First-principles data

rev-vdW-DF2 run on BH* → B* + H* on F-precovered Mo(110) (10.7 F/nm²), slab cell with a surface area of 1.12 nm² (remark: not checked against measurements; the layer rearranges into a higher form than its reference, and a lower one may exist; the layer has a lower arrangement that the search missed) finished: reaction energy (each species adsorbed separately) = 0.17 eV
r2SCAN+rVV10//rev-vdW-DF2 run on the reaction Ru(Me-amd)2* + O* → Ru(Me-amd)* + CH3NC(CH3)(O)NCH3* on Ru(0001), Me-amd: N,N'-dimethylacetamidinate (remark: this method puts whole depositions too far uphill) finished: reaction energy (each species adsorbed separately) = 1.35 eV